Simulation summary

Q: What does HSE give for BaNiF$_6$ (barium nickel fluoride) [R-3m]?
A: The calculated energy gap is 4.07 eV.

Q: What does r2SCAN+U give for K$_2$Ti$_3$O$_7$ (potassium titanium oxide) [P2$_1$/m]?
A: The calculated energy gap is 3.68 eV.

Q: What does HSE give for Cs$_2$MgCdBr$_6$ (cesium magnesium cadmium bromide) [Fm-3m]?
A: The calculated energy gap is 2.86 eV.

Q: What does HSE give for Sr$_4$SnBi$_4$ intermetallic [P-43n] (remark: without spin-orbit coupling)?
A: The calculated energy gap is 0.52 eV.

Q: What does HSE give for CsRb$_2$Ag$_2$GaS$_4$ [P2$_1$/c]?
A: The calculated energy gap is 3.21 eV.

Task: estimate the HSE result for Ca3Hg3Sb4 [Cmc21].
Answer: calculated energy gap 0.00 eV

Q: What does r²SCAN give for Li2Ta3S6 [P63/mcm]?
A: The calculated energy gap is 0.00 eV.

Task: estimate the HSE result for Sb$_2$S$_5$ [P2$_1$2$_1$2].
Answer: calculated energy gap 2.31 eV

Task: estimate the HSE result for Cs$_2$Sn$_5$Si$_3$B$_{16}$N$_{16}$F$_{24}$ [P1].
Answer: calculated energy gap 5.21 eV

Task: estimate the DD-r2SCANH with spin-orbit coupling result for Zn$_2$SiSe$_4$ [I-4].
Answer: calculated energy gap 3.07 eV

Task: estimate the HSE result for GaSiSe [P-3m1].
Answer: calculated energy gap 1.66 eV

Q: What does r2SCAN+rVV10 give for Ge₄NdO₁₂Sr₃ [Ia3̄] (remark: 4f levels left out)?
A: The calculated energy gap is 0.44 eV.

Q: What does HSE give for NaAgZn$_4$Sc$_2$O$_8$ [P-3m1]?
A: The calculated energy gap is 2.60 eV.

Task: estimate the HSE result for HfOS [P2$_1$3].
Answer: calculated energy gap 4.01 eV

Q: What does HSE give for Sr$_3$Nb$_3$Mo$_4$Se$_{14}$F$_3$ [P-6]?
A: The calculated energy gap is 1.47 eV.

Q: What does r2SCAN+U give for ZnMo$_2$O$_4$ (zinc molybdenum oxide) [Imma]?
A: The calculated energy gap is 2.09 eV.